First-principles data

formula  case  functional  remark  soft-mode frequency along the a axis [cm^-1]  soft-mode frequency along the b axis [cm^-1]  soft-mode frequency along the c axis [cm^-1]  soft-mode fraction of the ionic dielectric constant along a  soft-mode share of the b-axis lattice permittivity  fractional soft-mode contribution to ε_ion along c
TiO2:Be,H (rutile, 1 Be_Ti + 2 H_i in 8 f.u.)  most stable of the configurations tested, unstressed P1 structure, axes as in ideal rutile with a ≤ b  r2SCAN+rVV10  this method missed its lab check; the rutile cell is partly reconstructed; the cell is polar, so this may be a frozen ferroelectric's response; undoped rutile TiO2 comes out much too soft  199  94  177  0.14  0.22  0.15
rutile TiO2 with 1 Ti replaced by La and 1 by V in a supercell of 8 formula units  most stable of the configurations tested, unstressed P1 structure, axes as in ideal rutile with a ≤ b  PBEsol  the same calculation in r2SCAN+rVV10 missed its lab check; the rutile cell is partly reconstructed; the cell is polar, so this may be a frozen ferroelectric's response; undoped rutile TiO2 comes out much too soft  246  67  101  0.17  0.13  0.32
Mg-substituted anatase TiO2 with 1 Mg on the Ti sublattice and 1 vacancy on the O sublattice per 8 f.u.  stress-free Cm phase, most stable arrangement tested, ideal anatase frame with a ≤ b  PBEsol  the same calculation in r2SCAN+rVV10 missed its lab check; the anatase cell is probably only metastable; the cell is polar, so this may be a frozen ferroelectric's response  175  50  342  0.22  0.17  0.28
Sn-substituted perovskite CaTiO3 (6 Sn on Ti sites per 8 formula units)  one SQS supercell relaxed to zero stress, P21 symmetry, pseudocubic a ≤ b ≤ c  r2SCAN+rVV10  this method missed its lab check  123  207  212  0.16  0.10  0.16
rutile TiO2  (001) film at +3% biaxial strain, space group I-4, the ideal rutile cell's axes a ≤ b  LDA  the same calculation in r2SCAN+rVV10 missed its lab check; r2SCAN+rVV10 missed a lab check of how strain shifts anatase's soft mode; undoped rutile TiO2 comes out much too soft  117  117  132  0.43  0.43  0.94
perovskite BaTiO3 with 5 Hf for Ti in 8 formula units  one quasi-random cell, stress-free, space group Amm2, pseudocubic axes a ≤ b ≤ c  r2SCAN+rVV10  this method missed its lab check; the cell is polar, so this may be a frozen ferroelectric's response  167  156  156  0.65  0.22  0.22
periodic (111) heterostructure of alternating B1-phase SrO and BaO layers  R-3m structure, 1/1 cation layers per period, no external stress, a ≤ b ≤ c in pseudocubic notation  PBEsol  the same calculation in r2SCAN+rVV10 missed its lab check  144  144  144  0.30  0.30  0.30
Be-substituted anatase TiO2 with 1 Be on the Ti sublattice and 1 vacancy on the O sublattice per 12 f.u.  stress-free Cm phase, most stable arrangement tested, ideal anatase frame with a ≤ b  LDA  the same calculation in r2SCAN+rVV10 missed its lab check  98  298  358  0.14  0.14  0.28
SrTiO3 perovskite  (001) epitaxial film at a biaxial misfit strain of -0.5%, I4/mcm phase, pseudocubic axes chosen so that a ≤ b  LDA  the same calculation in r2SCAN+rVV10 missed its lab check; functionals disagree on whether it's polar; r2SCAN+rVV10 missed a lab check of how strain shifts anatase's soft mode; omits the quantum motion that keeps real SrTiO3 non-polar  78  78  54  0.98  0.98  1
(Dy, Ta) co-doped anatase TiO2 (1 Dy_Ti + 1 Ta_Ti in 8 f.u.)  stress-free Cm phase, most stable arrangement tested, ideal anatase frame with a ≤ b  LDA  the same calculation in r2SCAN+rVV10 missed its lab check; functionals disagree on whether it's polar; the cell is polar, so this may be a frozen ferroelectric's response  240  30  267  0.35  0.31  0.19
CaTiO3 perovskite (1 Ti_Ca + 1 Ca vacancy per 8 f.u.)  lowest arrangement found, stress-free, space group Pmm2, pseudocubic axes a ≤ b ≤ c  r2SCAN+rVV10  this method missed its lab check; the cell is polar, so this may be a frozen ferroelectric's response  57  84  190  0.50  0.41  0.12
(Al, Sb) co-doped anatase TiO2 (1 Al_Ti + 1 Sb_Ti in 8 f.u.)  energetically most favorable arrangement found, stress-free (P-42m), referred to the ideal anatase cell with a ≤ b  PBEsol  the same calculation in r2SCAN+rVV10 missed its lab check  235  235  364  0.12  0.12  0.47
(B, Ta) co-doped anatase TiO2 (1 B_Ti + 1 Ta_Ti in 8 f.u.)  most favorable arrangement found, P1 symmetry, no external stress, a ≤ b in the ideal anatase frame  PBEsol  the same calculation in r2SCAN+rVV10 missed its lab check; the cell is polar, so this may be a frozen ferroelectric's response  116  147  297  0.18  0.11  0.13
Ruddlesden-Popper phase Sr2HfO4  +2% biaxially strained (001) film, P42/ncm structure, axes as in the high-symmetry RP parent cell, a ≤ b  r2SCAN+rVV10  this method missed its lab check; r2SCAN+rVV10 missed a lab check of how strain shifts anatase's soft mode  169  169  161  0.32  0.32  0.24
Mg-substituted perovskite CaTiO3 (1 Mg on Ca sites per 8 formula units)  stress-free, space group Pm, pseudocubic axes a ≤ b ≤ c  r2SCAN+rVV10  this method missed its lab check; the cell is polar, so this may be a frozen ferroelectric's response  97  79  141  0.24  0.54  0.25
Ruddlesden-Popper phase Sr4Ti3O10  (001) film at +1% biaxial strain, space group Cmce, the ideal Ruddlesden-Popper cell's axes a ≤ b  LDA  the same calculation in r2SCAN+rVV10 missed its lab check; functionals disagree on whether it's polar; one mode may be slightly unstable; r2SCAN+rVV10 missed a lab check of how strain shifts anatase's soft mode  -25  -25  181  0.77  0.77  0.31